According to PBEsol, the (100) surface of BaSrRu2O6 (space group I-42m) (5.6 Å film) has a net spin moment of 0.00 μB per atom.

At the HSEsol level, the (311) surface of gamma′-Ni3Al (space group Pm-3m) (6.4 Å film) shows a calculated bandgap energy of 0.00 eV. Experimentally, bulk Ni3Al (Cu3Au type, Pm-3m) has a band gap of 0 eV (a metal, no gap).

At the PBEsol level, a (11-20)-oriented surface of CoPt2Pd (space group #166) (thickness t = 8.1 Å) shows a net spin moment of 0.76 μB per atom.

At the PBEsol level, SrPdZnGa2 (space group I-4m2) shows an atomic volume of 19.7 Å³/atom.

At the HSE06 level, a (110)-oriented surface of Sr2ZnPAs (space group #36) (thickness t = 12.2 Å) shows an E_surf of 0.90 J/m2.

At the PBEsol level, a (100)-oriented surface of AgSbS (space group #62) (thickness t = 6.2 Å) shows an E_surf of 0.28 J/m2.

According to PBEsol, Mg5Zn (space group #187) has an electronic DOS in a window of about ±0.2 eV centered on the Fermi energy of 0.398 states/eV per atom.

According to PBEsol, UBC (space group #63) has an electronic DOS in a window of about ±0.2 eV centered on the Fermi energy of 1.126 states/eV per atom.